{"compound": "Ti(N(CH₃)₂)Cl₂ on N/Ti-terminated TiN(100)", "method": "rev-vdW-DF2", "d_Ti–Cl of the adsorbed species [Å]": 2.32}